According to ωB97M-V/SMD//B3LYP-D4 with no outer waters, aqueous [SbOF3(OH)2]²⁻ (octahedral, singlet) has an intrinsic atomic orbital (IAO) charge of the Sb atom of 2.44 e, a mean q_IAO per F ligand of -0.68 e, an IAO charge q(O) of the oxo group of -1.24 e, an average OH ligand charge (IAO) of -0.57 e and an intrinsic atomic orbital (IAO) charge of the most positive hydrogen of 0.393 e.